PBEsol gives a neutral missing Ga atom in rhombohedral ZnGaPS (space group R3m) (cell size N_atoms = 28) (remark: doubtful) a total spin magnetic moment of the cell of 0.260 μ_B and a maximum local spin moment of 0.030 μ_B.
PBEsol predicts that N substituting for O (site 3 of 3) in Ta2O5 (space group Pmmn) (5% N) (remark: doubtful) has a total spin magnetic moment of the cell of 1.001 μ_B and a maximum local spin moment of 0.456 μ_B.
PBE gives a neutral missing F atom (next to 2 Mn and 1 Zn) in orthorhombic MnZnF₄ (space group Cmmm) (cell size N_atoms = 24) a total spin magnetic moment of the cell of 19 μ_B and a maximum local spin moment of 4.461 μ_B.
SCAN predicts that a neutral Zr vacancy in ZrO2 (space group Pca21) (24-atom cell) has a total spin magnetic moment of the cell of 4 μ_B and a maximum local spin moment of 0.780 μ_B.